Calculated properties

Compound  Symmetry  Case  Method  Remark  Reduction of the lattice thermal conductivity at 300 K [%]  Added thermal resistivity at 300 K [m K/kW]
4H-silicon carbide  -  point defect Zn_i, 4H phase, neutral defects at a density of 1×10^20 cm^-3, orientationally averaged  HSE06 (partly with r2SCAN force constants) + T-matrix and Boltzmann transport  the same calculation in r2SCAN missed its lab check; from a small supercell, whose images affect the defect strongly  66  4.1
gallium arsenide (GaAs)  -  point defect Pt_Ga, N_defect = 1e20 cm^-3, charge state +1, free-carrier scattering omitted  r2SCAN + T-matrix and Boltzmann transport  this method missed its lab check on dopants that give free carriers; the defect's scattering is probably a little low; rough, as its electronic state depends on the k-points; rough, as its distortion may be an artifact of one k-point; sensitive to a small gap between the defect's levels  69  53
ZnTe  F-43m  Ge on Te's site, charge -2, no free-carrier scattering, 1e20 defects/cm³  r2SCAN + T-matrix and Boltzmann transport  this method missed its lab check on dopants that give free carriers; the defect's scattering is probably a little low; the change in the bonds probably reaches beyond the atoms calculated  17  11
AlSb  F-43m  Fe on Al's site, charge -1, 4 unpaired electrons, no free-carrier scattering, 1e20 defects/cm³  r2SCAN + T-matrix and Boltzmann transport  this method missed its lab check on dopants that give free carriers; the defect's scattering is probably a little low; leaves out scattering by the defect's spin or reorientation  47  14
wurtzite GaN  P63mc  interstitial Fe, charge +3, 5 unpaired electrons, no free-carrier scattering, 1e20 defects/cm³, averaged over directions  PBEsol (partly with r2SCAN force constants) + T-matrix and Boltzmann transport  the same calculation in r2SCAN missed its lab check on dopants that give free carriers; the defect's scattering is probably a little low; leaves out scattering by the defect's spin or reorientation  58  6.1
sapphire (alumina)  -  point defect Sc_Al, q = -1, S = 1/2, no electron-phonon scattering, defect density 1e20 cm⁻³, orientational average  PBEsol (partly with r2SCAN force constants) + T-matrix and Boltzmann transport  the same calculation in r2SCAN missed its lab check on dopants that give free carriers; the defect's scattering is probably a little low; leaves out scattering by the defect's spin or reorientation; sensitive to a small gap between the defect's levels  14  4.6